Calculated properties

| Formula | Symmetry | Case | measured | Theory | Remark | Result |
|---|---|---|---|---|---|---|
| Ba₃YO₄ | C2/m | - | - | r2SCAN | - | shear modulus 48 GPa; Young's modulus 120 GPa |
| Na₃InBi₂(111) slab | P2₁/c | - | - | r2SCAN+rVV10 | perhaps lowered by a distortion | surface energy 0.46 J/m² |
| Ga₄SiS₄ | Pa3̄ | - | - | r2SCAN | - | volume 20.9 Å³ per atom |
| Zr₂Sb | I4/mmm | - | - | r2SCAN+rVV10 | - | energy of formation -0.77 eV per atom |
| Cr3N2 | R-3c | - | - | r2SCAN | the magnetic order is undecided | largest atomic moment 2.08 μB; magnetisation 0.50 T; size of the spin polarisation at Fermi level 66 %; lead of parallel spins over the best other order -182 meV per magnetic atom |
| MgCd3Te4 | P-43m | interstitial P | - | r2SCAN+rVV10, against HSE06's band edges | - | defect's acceptor level, above the valence-band top 1.31 eV |
| CaRhIn | Pnma | - | - | r2SCAN+rVV10 | - | density 6.64 g/cm³; energy above competing phases -14 meV/atom; cohesive energy 4.16 eV/atom; states at Fermi level 0.50 per eV per atom |
| Gd3N2S | P-3m1 | - | - | r2SCAN | - | density 8.47 g/cm³; energy above competing phases -6 meV/atom; cohesive energy 6.05 eV/atom; states at Fermi level 0.19 per eV per atom |
| ZrTa₂N | P4/nmm | - | - | r2SCAN | - | volume 15.2 Å³ per atom |
| tricopper germanide(111) slab | Pm3̄m | - | Cu3Ge (Pmmn): work function 4.47 eV (epitaxial film on sapphire, average value, Kelvin probe force microscopy) | r2SCAN | - | work function 4.80 eV |
| Y2Bi2O | C2/m | - | - | r2SCAN+rVV10 | - | bulk modulus 57 GPa |
| Bi₆SbO₁₂ | R3̄ | - | - | PBEsol | - | volume 15.0 Å³ per atom |